Simulation summary

At the PET-MAD-S 1.6+D3(BJ) (machine-learned potential) level, TaNb2VS10 (Pm) (remark: doubtful: the cell and its end members may not have kept one structure) shows a mixing energy relative to Nb3VS10 and Ta3VS10 in the Pm structure of 1.012 meV/atom.